First-principles data

With LAK on r²SCAN geometries, we obtain for an In atom (bonded to 5 O; 2.87 Å from the defect) at an O vacancy (charge +2; the missing O was bonded to 3 In and 1 Zn; nearest metals Zn at 2.1 Å, In at 2.5 Å, In at 2.8 Å, In at 2.9 Å and Zn at 3.2 Å) in amorphous phase of In-Ga-Zn-O with 5:1:3 cation stoichiometry (remark: such values missed their lab check, which had only other elements; a learned potential made the glass; includes a lasting rearrangement of the glass) a C_Q(¹¹⁵In) of -112 MHz.
Calculations on the gas-phase dissociation TiCl2(NEt2) → TiCl2 + NEt2 with ωB97M-V//ωB97X-D3(BJ) (remark: not checked against measurements) yield a BDE at 0 K of 3.30 eV.
With r²SCAN-D4/SMD//B3LYP-D4, we obtain for the aqueous cleavage of the Si-Si bond of SiH(OH)-SiH2 in the ring SiH(OH)(SiH2)3 (a cluster model of amorphous silicon) by water (3 further explicit waters, in pure water, direct path with no adduct) (remark: this method missed its lab check; the change with temperature is unreliable) a decadic logarithm of the Eyring–Polanyi rate per bond in s⁻¹ at 80 °C in neat water of 2.5 and a decadic logarithm of the Eyring–Polanyi rate per bond in s⁻¹ at 160 °C in neat water of 2.9.
With r²SCAN, we obtain for a Zn atom (bonded to 4 O; 2.77 Å from the defect) at interstitial H (charge -1; as H on metal; nearest metals Zn at 1.7 Å, Zn at 1.7 Å, Zn at 2.5 Å, Zn at 2.7 Å and Zn at 2.8 Å) in amorphous In-Zn oxide (In:Zn = 1:3) (remark: not checked against measurements; a learned potential made the glass; usually not the lowest form at this charge; without the cell's charged background, about 0.2 eV higher per unit of positive charge; with the core hole its sign may differ) a Zn 1s BE shift (initial state only) vs. mean Zn BE of the defect-free film of 0.19 eV and a defect-induced initial-state shift in the Zn 1s binding energy of the same atom of -0.07 eV.
With transition-state theory on rev-vdW-DF2//r²SCAN+rVV10, we obtain for the reaction O-HfCl3* + tBuOH → O-HfCl2(OtBu)* + HCl (co-reactant's ligand exchange; following O-H* + HfCl4 → O-HfCl3* + HCl; the grafted Hf is bonded to one O and one OH of the surface) on hydroxylated α-cristobalite SiO2(101) with 4.9 single silanols per nm² (surface cell area 1.63 nm²) (remark: r2SCAN+rVV10 missed its lab check on barriers; the products lie above the transition state) a log10 of the surface reaction rate constant in s⁻¹, starting from the adsorbed state, at 100 °C of 3.3, a log10 of the surface reaction rate constant in s⁻¹, starting from the adsorbed state, at 200 °C of 5.2, a log10 of the surface reaction rate constant in s⁻¹, starting from the adsorbed state, at 300 °C of 6.5 and a log10 of the surface reaction rate constant in s⁻¹, starting from the adsorbed state, at 400 °C of 7.3.
With B2GP-PLYP-D3(BJ)//ωB97X-D3(BJ), we obtain for the gas-phase dissociative ionization e⁻ + Mo(NtBu)F → MoF + NtBu⁺ (rearranged) + 2 e⁻ (remark: not checked against measurements) a thermochemical threshold at 0 K of 11.14 eV.
With HSE06-D3(BJ)//r²SCAN+rVV10, we obtain for the etch step (*Ge)SiCl3 → *GeCl + SiCl2(g) (SiCl2 leaving; once the site has reacted with 2 HCl) on Si0.5Ge0.5(100)-2×1 with one Cl saturating the dangling bond of each dimer atom (on the Si atom starting with three Si–Cl bonds (2.03, 2.03, 2.04 Å) and one Si–Ge bond (2.43 Å), rupture of the 2.03 and 2.43 Å bonds, 1.22 nm² per cell) (remark: r2SCAN+rVV10 missed its lab check on desorption; includes the strain of a crowded layer; may include the relief of strain in an etched pit; one random arrangement of the alloy) a reaction energy ΔE with the products at infinite separation of 2.02 eV and an energy required to desorb the volatile reaction product of 0.54 eV.
Calculations on the gas-phase dissociative electron attachment e⁻ + Ir(acac)(C2H4) → Ir(C2H4)⁻ + acac (acac: acetylacetonato) with ωB97M-V//ωB97X-D3(BJ) (remark: not checked against measurements; a ground state's spin is unsure; spin-contaminated) yield a thermochemical threshold at 0 K of 3.18 eV.
With RPBE//rev-vdW-DF2, we obtain for MoCl2* + H* → MoCl* + HCl* on Mo(111) (remark: only an estimate, as no saddle converged; a reactant or product has no intact minimum) an activation barrier with respect to the separately adsorbed reactants of 3.23 eV.
With HSE06 on r²SCAN geometries, we obtain for an O atom (bonded to 1 Ga and 2 Zn; 2.90 Å from the defect) at an O vacancy holding one H (charge -1; as H on metal; the missing O was bonded to 2 In and 2 Zn; nearest metals Zn at 1.6 Å, In at 1.9 Å, Zn at 2.3 Å, In at 2.8 Å and Zn at 3.5 Å) in amorphous In-Ga-Zn oxide (In:Ga:Zn = 1:1:2) (remark: such values missed their lab check; a learned potential made the glass; metals trap two of the electrons, and in HSE06 such forms are almost never as stable as charge +1) a ¹⁷O quadrupolar coupling constant C_Q of 4.83 MHz.
Calculations on monoclinic HfO2 (P21/c) alloyed with Ti at 12.5% of the metal sites (epitaxially strained to the (001) plane of the polar phase at 0% biaxial strain, in its own lowest-energy orientation, single Hf28Ti4O64 SQS) with r²SCAN (remark: not checked against measurements) yield a smallest of the three pseudocubic lattice parameters of 4.990 angstrom, an intermediate pseudocubic lattice parameter of 5.238 angstrom and a longest cell edge in the pseudocubic setting of 5.239 angstrom.
Calculations on an In atom (neighbours O at 2.08, 2.13 and 2.26 Å; H at 1.69 Å; nearest metal Ga at 3.37 Å; 1.69 Å from the defect) at an O vacancy holding one H (charge -1; as H on metal; the missing O was bonded to 2 In and 1 Zn; nearest metals Zn at 1.7 Å, In at 1.7 Å, In at 2.3 Å, Zn at 3.2 Å and In at 3.3 Å) in underdense amorphous InGaZnO4 of density 5.53 g/cm³ with r²SCAN (remark: not checked against measurements; a learned potential made the glass; metals trap two of the electrons, and in HSE06 such forms are almost never as stable as charge +1; without the cell's charged background, about 0.2 eV higher per unit of positive charge; with the core hole its sign may differ) yield an In 1s BE shift (initial state only) vs. mean In BE of the defect-free film of 0.27 eV and a defect-induced initial-state shift in the In 1s binding energy of the same atom of -0.43 eV.
With transition-state theory on rev-vdW-DF2//r²SCAN+rVV10, we obtain for the reaction OH* + PhSH → SPh* + H2O (PhSH = benzenethiol) on a-Al2O3 with an OH site density of 7.2 sites/nm² (1.11 nm² periodic slab, gas held at 10 Pa) (remark: this method missed its lab check on sticking probabilities; a lower path may exist; one patch of a glass that a learned potential made; the slab has a lower form) a base-10 logarithm of the per-site net rate in s⁻¹ at 150 °C, assuming no competing reactions of -1.4, a base-10 logarithm of the per-site net rate in s⁻¹ at 250 °C, assuming no competing reactions of -1.5, a base-10 logarithm of the per-site net rate in s⁻¹ at 350 °C, assuming no competing reactions of -1.6 and a base-10 logarithm of the per-site net rate in s⁻¹ at 450 °C, assuming no competing reactions of -1.7.
With rev-vdW-DF2, we obtain for the CCCC* → CCC* + C* step on the tetragonal MoSi2(112) surface with Si termination a d(C–C) at the saddle point for the bond being cleaved of 2.18 angstrom, a ν‡ (magnitude of the imaginary frequency, fixed slab) of 229 1/cm, a net QTAIM charge on the adsorbate in the transition state of -4.07 e and a zero-point vibrational energy correction to the forward reaction barrier of -0.10 eV.
With DD-PBE0 on HSE06 geometries, we obtain for a substitutional Ge impurity at the Ga site complexed with a Ga vacancy defect in monoclinic gallium(III) oxide (defect charge -1, electron spin 1/2, sites Ga (CN 4, ⟨Ga–O⟩ = 1.84 Å) and Ga (CN 4, ⟨Ga–O⟩ = 1.84 Å), point symmetry close to Cs) (remark: this charge is never the stable one) a total net spin on gallium atoms of -0.01 electrons, a total net spin on germanium atoms of 0.00 electrons and a total net spin on oxygen atoms of 1.02 electrons.
Calculations on a Si dangling bond (backed by two Si and one Ge) with N in place of the Si near the interface of HfO2/SiO2 on Si0.75Ge0.25(001) strained to Si (0.5 Å below interface 1 on the Si0.75Ge0.25 side, top SiO2/Si0.75Ge0.25(001) interface) with r²SCAN (remark: one site in one model; not checked against measurements) yield a passivation reaction energy (negative if exothermic) exchanging atoms with N2 molecules and Si (Fermi level at mid-gap of Si0.75Ge0.25) of -0.19 eV.